First-principles data

compound  space group  case  theory  remark  result
VScAs2  R-3m, rhombohedral  -  r2SCAN  doubtful: it includes the strain energy of another functional's geometry  energy of formation -0.99 eV/atom
ordered Sr0.5Ca0.5Mo0.5W0.5O4  I-4, tetragonal  +3% biaxial strain parallel to (001), zero out-of-plane strain  PBE  doubtful  hole mass (harmonic mean over directions) 2.916 m_e
Ba2AsVO6  Amm2, orthorhombic  -  PBEsol  -  volume 16.3 Å³/atom
MoSeTe  -  2D slab, in-plane εxx = εyy = +2.4%  r2SCAN  -  mean distance to the nearest neighbour 2.612 Å; height between the outermost atoms 3.560 Å; shortest distance from Se to its first shell of neighbours 2.546 Å; longest distance from Se to its first shell of neighbours 2.567 Å
Sn2NiCu3Ag2  Pm, monoclinic  -4.5% strain along [010], no Poisson relaxation  PET-OMat-S (machine-learned potential)  -  energy relative to the unstrained cell 17.82 meV/atom; uniaxial stress, positive in tension -8.573 GPa
WCSe  -  2D slab, in-plane εxx = εyy = +1.5%  PBEsol  -  work function 4.16 eV
PbPTe3  P2_1/c, monoclinic  -  PBEsol  -  mean electron mass 0.32 m_e
NbW6MoPt4  Pm  -  PBEsol  -  energy of formation -0.05 eV/atom